Task: estimate the HSE06 result for Zr on Ga's site next to interstitial O in beta-Ga2O3 [C2/m] (charge 0, spin 1/2, on the Ga site with 6 O at a mean 2.00 Å, about C1 symmetry, nucleus: O with 3 Ga at 1.84 to 1.94 Å, 2.19 Å from the atom with the most spin) (remark: this charge is never the stable one).
Answer: isotropic ¹⁷O HFCC -45.5 MHz, ¹⁷O dipolar hyperfine coupling T (A∥ = a_iso + 2T) -22.7 MHz, eQV_zz/h at the ¹⁷O nucleus 4.62 MHz, ηQ 0.41, Voronoi spin population of the atom 0.125 electrons and s-orbital spin population in the atom's PAW sphere 0.006 electrons

Task: estimate the HSE06 result for a Sr–H defect pair (Sr(La)–H(i)) in hexagonal La2O3 [P-3m1] (charge -1, spin 1/2, about Cs symmetry, nucleus: O with 3 La at 2.32 to 2.41 Å, 1 Sr at 2.44 Å and 1 H at 2.47 Å, 2.47 Å from the atom with the most spin, mean of 2 alike) (remark: this charge is never the stable one).
Answer: isotropic ¹⁷O HFCC -13.2 MHz, ¹⁷O dipolar hyperfine coupling T (A∥ = a_iso + 2T) -10.5 MHz, eQV_zz/h at the ¹⁷O nucleus 0.55 MHz, ηQ 0.87, Voronoi spin population of the atom 0.059 electrons and s-orbital spin population in the atom's PAW sphere 0.002 electrons

Q: What does HSE06 give for Hf on In's site next to Zn on Ga's site in InGaZnO4 [P2/m] (Ga and Zn ordered in rows, charge +1, spin 1/2, on the In site with 6 O at a mean 2.19 Å, about Cs symmetry, nucleus: O with 3 Zn at 1.97 to 1.98 Å and 1 Ga at 1.99 Å, 2.65 Å from the atom with the most spin)?
A: The isotropic ¹⁷O HFCC is -8.16 MHz, the ¹⁷O dipolar hyperfine coupling T (A∥ = a_iso + 2T) is -10.7 MHz, the eQV_zz/h at the ¹⁷O nucleus is -1.46 MHz, the ηQ is 0.71, the Voronoi spin population of the atom is 0.059 electrons and the s-orbital spin population in the atom's PAW sphere is 0.002 electrons.

Task: estimate the HSE06 result for Hf on Si's site next to Sn on Si's site in α-quartz SiO2 [P3221] (charge -1, spin 1/2, about C1 symmetry, nucleus: O with 1 Si at 1.59 Å and 1 Sn at 2.06 Å, 2.06 Å from the atom with the most spin) (remark: a lower, rearranged state exists).
Answer: isotropic ¹⁷O HFCC -96.5 MHz, ¹⁷O dipolar hyperfine coupling T (A∥ = a_iso + 2T) -28.9 MHz, eQV_zz/h at the ¹⁷O nucleus 4.07 MHz, ηQ 0.51, Voronoi spin population of the atom 0.173 electrons and s-orbital spin population in the atom's PAW sphere 0.012 electrons

Q: What does PBEsol on HSE06 geometries give for a Ca–Cu defect pair (Ca(Al)–Cu(i)) in α-Al2O3 [R-3c] (charge +2, spin 1, about C1 symmetry, nucleus: O with 4 Al at 1.90 to 2.14 Å and 1 Cu at 1.92 Å, 1.92 Å from the atom with the most spin)?
A: The isotropic ¹⁷O HFCC is -15.3 MHz, the ¹⁷O dipolar hyperfine coupling T (A∥ = a_iso + 2T) is -14.0 MHz, the eQV_zz/h at the ¹⁷O nucleus is -3.08 MHz and the Voronoi spin population of the atom is 0.157 electrons.

Q: What does DD-PBE0 on HSE06 geometries give for substitutional Co on the Ti site (Co(Ti)) in tetragonal SrTiO3 [I4/mcm] (charge +1, spin 1, about C1 symmetry, nucleus: O with 1 Co at 1.85 Å, 1 Ti at 2.14 Å and 4 Sr at 2.69 to 2.76 Å, 1.85 Å from the atom with the most spin) (remark: a lower, rearranged state exists; some of the distortion may be the host's own)?
A: The isotropic ¹⁷O HFCC is -3.15 MHz, the ¹⁷O dipolar hyperfine coupling T (A∥ = a_iso + 2T) is 8.29 MHz, the eQV_zz/h at the ¹⁷O nucleus is -10.2 MHz and the Voronoi spin population of the atom is -0.076 electrons.

Q: What does HSE06 give for interstitial O next to interstitial O in HfO2 [Pca21] (charge +1, spin 1/2, about C1 symmetry, nucleus: O with 3 Hf at 2.06 to 2.18 Å, 3.36 Å from the atom with the most spin) (remark: this charge is never the stable one; the electron may be partly the host's own)?
A: The isotropic ¹⁷O HFCC is -3.80 MHz, the ¹⁷O dipolar hyperfine coupling T (A∥ = a_iso + 2T) is -3.43 MHz, the eQV_zz/h at the ¹⁷O nucleus is 1.69 MHz, the ηQ is 0.89, the Voronoi spin population of the atom is 0.019 electrons and the s-orbital spin population in the atom's PAW sphere is 0.001 electrons.

Task: estimate the HSE06 result for an Al–O defect pair (Al(C)–O(C)) in diamond (C) (charge 0, spin 1/2, about Cs symmetry, nucleus: O with 2 C at 1.45 Å and 1 Al at 1.71 Å, part of the defect, 2.09 Å from the atom with the most spin).
Answer: isotropic ¹⁷O HFCC -179 MHz, ¹⁷O dipolar hyperfine coupling T (A∥ = a_iso + 2T) -13.0 MHz, eQV_zz/h at the ¹⁷O nucleus -11.0 MHz, ηQ 0.77, Voronoi spin population of the atom 0.090 electrons and s-orbital spin population in the atom's PAW sphere 0.018 electrons

Q: What does HSE06 give for Ga on Zn's site next to N on O's site in wurtzite ZnO [P63mc] (charge +1, spin 1/2, about Cs symmetry, nucleus: O with 4 Zn at 1.94 to 2.03 Å, 3.16 Å from the atom with the most spin)?
A: The isotropic ¹⁷O HFCC is -9.67 MHz, the ¹⁷O dipolar hyperfine coupling T (A∥ = a_iso + 2T) is -8.98 MHz, the eQV_zz/h at the ¹⁷O nucleus is -0.98 MHz, the ηQ is 0.17, the Voronoi spin population of the atom is 0.051 electrons and the s-orbital spin population in the atom's PAW sphere is 0.002 electrons.

Task: estimate the PBEsol on HSE06 geometries result for Ga on Zr's site next to a vacancy of O in monoclinic ZrO2 [P21/c] (charge -2, spin 1/2, on the O site with 3 Zr at a mean 2.09 Å, about C1 symmetry, nucleus: O with 4 Zr at 2.14 to 2.28 Å, 2.21 Å from the atom with the most spin).
Answer: isotropic ¹⁷O HFCC 0.95 MHz, ¹⁷O dipolar hyperfine coupling T (A∥ = a_iso + 2T) -5.30 MHz, eQV_zz/h at the ¹⁷O nucleus -0.39 MHz and Voronoi spin population of the atom 0.061 electrons

Q: What does DD-PBE0 on HSE06 geometries give for F on O's site next to a vacancy of O in HfSiO4 [I41/amd] (charge -2, spin 1/2, about Cs symmetry, nucleus: O with 1 Si at 1.64 Å and 2 Hf at 2.05 to 2.32 Å, 2.32 Å from the atom with the most spin, mean of 2 alike)?
A: The isotropic ¹⁷O HFCC is -2.63 MHz, the ¹⁷O dipolar hyperfine coupling T (A∥ = a_iso + 2T) is -2.75 MHz, the eQV_zz/h at the ¹⁷O nucleus is -3.44 MHz and the Voronoi spin population of the atom is 0.024 electrons.

Task: estimate the DD-PBE0 on HSE06 geometries result for a Si–O defect pair (Si(C)–O(i)) in 4H-SiC [P63mc] (4H polytype, charge -1, spin 1/2, on the hexagonal site of C, about Cs symmetry, nucleus: O with 4 Si at 1.82 to 1.90 Å, part of the defect, 1.82 Å from the atom with the most spin) (remark: this charge is never the stable one).
Answer: isotropic ¹⁷O HFCC -79.3 MHz, ¹⁷O dipolar hyperfine coupling T (A∥ = a_iso + 2T) -24.0 MHz, eQV_zz/h at the ¹⁷O nucleus -4.97 MHz and Voronoi spin population of the atom 0.136 electrons

Q: What does r²SCAN on HSE06 geometries give for Al on Hf's site next to La on Zr's site in HfZrO4 [Pc] (polar orthorhombic phase, Hf and Zr in alternate (001) planes, charge -1, spin 1/2, about C1 symmetry, nucleus: O with 1 Al at 1.87 Å, 1 O at 2.11 Å, 1 Zr at 2.14 Å and 1 La at 2.50 Å, with the most spin) (remark: this charge is never the stable one; in a test radical the isotropic part was over 25% off the all-electron value)?
A: The isotropic ¹⁷O HFCC is -79.9 MHz and the ¹⁷O dipolar hyperfine coupling T (A∥ = a_iso + 2T) is -75.1 MHz.

Task: estimate the HSE06 result for a N–Y defect pair (N(O)–Y(Ge)) in alpha-quartz GeO2 (charge +1, spin 1/2, about C1 symmetry, nucleus: O with 1 N at 1.33 Å and 1 Ge at 1.84 Å, 1.33 Å from the atom with the most spin) (remark: a lower, rearranged state exists).
Answer: isotropic ¹⁷O HFCC -30.8 MHz, ¹⁷O dipolar hyperfine coupling T (A∥ = a_iso + 2T) -49.3 MHz, eQV_zz/h at the ¹⁷O nucleus -11.5 MHz, ηQ 0.07, Voronoi spin population of the atom 0.269 electrons and s-orbital spin population in the atom's PAW sphere 0.005 electrons

Task: estimate the HSE06 result for a Ti–H defect pair (Ti(Mg)–H(i)) in MgO (charge -1, spin 1, about C3v symmetry, nucleus: O with 6 Mg at 2.00 to 2.23 Å and 1 H at 2.05 Å, 3.74 Å from the atom with the most spin).
Answer: isotropic ¹⁷O HFCC 3.09 MHz, ¹⁷O dipolar hyperfine coupling T (A∥ = a_iso + 2T) 0.25 MHz, eQV_zz/h at the ¹⁷O nucleus 1.57 MHz, ηQ 0.00, Voronoi spin population of the atom -0.005 electrons and s-orbital spin population in the atom's PAW sphere -0.001 electrons

Task: estimate the DD-PBE0 on HSE06 geometries result for a Ge–Ge defect pair (Ge(Y)–Ge(Y)) in cubic Y2O3 (charge -1, spin 1/2, on the Y site with 6 O at a mean 2.28 Å and the Y site with 6 O at a mean 2.28 Å, about C1 symmetry, nucleus: O with 3 Y at 2.15 to 2.24 Å, 2.86 Å from the atom with the most spin) (remark: this charge is never the stable one).
Answer: isotropic ¹⁷O HFCC -56.5 MHz, ¹⁷O dipolar hyperfine coupling T (A∥ = a_iso + 2T) -13.7 MHz, eQV_zz/h at the ¹⁷O nucleus -1.88 MHz and Voronoi spin population of the atom 0.101 electrons

Q: What does PBEsol on HSE06 geometries give for Co on Ti's site in rutile TiO2 [P42/mnm] (charge +1, spin 1, about C1 symmetry, nucleus: O with 3 Ti at 1.93 to 1.99 Å, 2.83 Å from the atom with the most spin, mean of 2 alike) (remark: this charge is never the stable one)?
A: The isotropic ¹⁷O HFCC is -1.08 MHz, the ¹⁷O dipolar hyperfine coupling T (A∥ = a_iso + 2T) is -1.85 MHz, the eQV_zz/h at the ¹⁷O nucleus is 0.97 MHz and the Voronoi spin population of the atom is 0.023 electrons.